Computed values

Crystal; Space group; Case; Method; Remark; Result
hexagonal gallium mononitride; -; point defect V_N, spin-polarized, total moment 0 μB at charge state +1 and 1 μB at charge state 0; r²SCAN + one-dimensional multiphonon theory with HSE06 coupling; "one charge would lose its carrier to a band; other routes probably dominate; such values missed their lab check badly, and real capture can be far faster"; electron capture cross-section σ_n at 300 K via direct multiphonon emission, defect charge q = +1 before capture 7.8e-19 cm²
α-quartz SiO2; P3221; Nb on Si's site, net spin 0 μB at charge +1 and 1 μB at charge 0; r²SCAN + one-dimensional multiphonon theory with HSE06 coupling; "the carrier changes its orbital on the way; from an extrapolated curve; other routes probably dominate; depends on where the coupling is taken; such values missed their lab check badly, and real capture can be far faster"; electron capture cross-section σ_n at 300 K via direct multiphonon emission, defect charge q = +1 before capture 3.8e-15 cm²
HfO2; Pca21; Ta on Hf's site, net spin 1 μB at charge -2 and 0 μB at charge -3, in a metastable form at charge -3; HSE06 + one-dimensional multiphonon theory; "one charge is never the lowest (negative U); such values missed their lab check badly, and real capture can be far faster"; "electron capture cross-section σ_n at 300 K via direct multiphonon emission, defect charge q = -2 before capture 1.2e-18 cm²; electron capture cross-section σ_n at 150 K via direct multiphonon emission, defect charge q = -2 before capture 6.2e-20 cm²; electron capture cross-section σ_n at 450 K via direct multiphonon emission, defect charge q = -2 before capture 4.9e-18 cm²; C_n (300 K, direct multiphonon capture, defect charge q = -2 before capture) 9.8e-12 cm³/s; thermal activation energy of σ_n near 300 K, electron capture at q = -2 0.10 eV"
indium gallium zinc oxide; P2/m; W_In–H_i pair, cation-ordered model, 6-fold O-coordinated In site, mean neighbour distance 2.19 Å, spin moment 1 μB at charge +3 and 2 μB at charge +2; r²SCAN + one-dimensional multiphonon theory with HSE06 coupling; "the pair isn't bound at some charges; the repulsion is overstated; such values missed their lab check badly, and real capture can be far faster"; direct multiphonon-emission cross section for valence-band hole capture at 300 K, q = +2 2.4e-24 cm²
diamond-cubic germanium; Fd-3m; point defect Pt_Ge, spin-polarized, total moment 1 μB at charge state +1 and 0 μB at charge state 0; DD-r²SCAN + one-dimensional multiphonon theory with HSE06 coupling; "the spin is unsure; such values missed their lab check badly, and real capture can be far faster"; direct multiphonon-emission cross section for valence-band hole capture at 300 K, q = 0 9.7e-14 cm²
4H-carborundum; -; P_C–V_Si pair, at the hexagonal Si site and the quasi-cubic C site, total magnetic moment 0 μB (charge -1) and 1 μB (charge -2), metastable state of charge -2; HISS + one-dimensional multiphonon theory with HSE06 coupling; "the same atoms are lower as another defect; a lower electronic state was found; such values missed their lab check badly, and real capture can be far faster"; electron capture cross-section σ_n at 300 K via direct multiphonon emission, defect charge q = -1 before capture 1.5e-16 cm²
zinc-blende SiGe; F-43m; point defect Rh_Si, atomically ordered alloy, net magnetization 1 μB/cell (q = 0), 0 μB/cell (q = -1); HISS + one-dimensional multiphonon theory with HSE06 coupling; "the same atoms are lower as another defect; from an extrapolated curve; depends on where the coupling is taken; such values missed their lab check badly, and real capture can be far faster"; electron capture cross-section σ_n at 300 K via direct multiphonon emission, defect charge q = 0 before capture 5e-16 cm²
β-trisilicon tetranitride; -; point defect Fe_i, total magnetic moment 2 μB for q = 0 and 3 μB for q = -1, metastable configuration at q = 0; r²SCAN + one-dimensional multiphonon theory with HSE06 coupling; "a lower electronic state was found; from an extrapolated curve; other routes probably dominate; depends on where the coupling is taken; such values missed their lab check badly, and real capture can be far faster"; direct multiphonon-emission cross section for valence-band hole capture at 300 K, q = -1 3.5e-16 cm²
wurtzite aluminium nitride; P63mc; point defect Zr_Al, spin-polarized, total moment 1 μB at charge state 0 and 2 μB at charge state -1; HISS + one-dimensional multiphonon theory with HSE06 coupling; "depends on where the coupling is taken; such values missed their lab check badly, and real capture can be far faster"; electron capture cross-section σ_n at 300 K via direct multiphonon emission, defect charge q = 0 before capture 8.8e-18 cm²
diamond cubic Si; Fd-3m; Zn on Si's site, net spin 1 μB at charge -1 and 0 μB at charge -2; HSE06 + one-dimensional multiphonon theory; "the carrier changes its orbital on the way; this level is far from its measurements; from an extrapolated curve; other routes probably dominate; such values missed their lab check badly, and real capture can be far faster"; "direct multiphonon-emission cross section for valence-band hole capture at 300 K, q = -2 2.2e-18 cm²; direct multiphonon-emission cross section for valence-band hole capture at 150 K, q = -2 1.7e-19 cm²; direct multiphonon-emission cross section for valence-band hole capture at 450 K, q = -2 1.7e-17 cm²; hole capture coefficient C_p at 300 K by direct multiphonon capture, initial charge state -2 3.5e-11 cm³/s; activation energy of the hole capture cross section near 300 K for charge state -2 0.12 eV"
zinc-blende indium monophosphide; F-43m; point defect Li_In, spin-polarized, total moment 1 μB at charge state -1 and 0 μB at charge state -2; HISS + one-dimensional multiphonon theory with HSE06 coupling; "from an extrapolated curve; near or past the s-wave limit, so it only shows fast capture; such values missed their lab check badly, and real capture can be far faster"; direct multiphonon-emission cross section for valence-band hole capture at 300 K, q = -2 2.3e-12 cm²
rutile germanium(IV) oxide; -; point defect Ti_Ge, spin-polarized, total moment 0 μB at charge state 0 and 1 μB at charge state -1; HSE06 + one-dimensional multiphonon theory; such values missed their lab check badly, and real capture can be far faster; "electron capture cross-section σ_n at 300 K via direct multiphonon emission, defect charge q = 0 before capture 3.7e-18 cm²; electron capture cross-section σ_n at 150 K via direct multiphonon emission, defect charge q = 0 before capture 3.5e-18 cm²; electron capture cross-section σ_n at 450 K via direct multiphonon emission, defect charge q = 0 before capture 5.2e-18 cm²; C_n (300 K, direct multiphonon capture, defect charge q = 0 before capture) 8.3e-11 cm³/s; thermal activation energy of σ_n near 300 K, electron capture at q = 0 0.02 eV"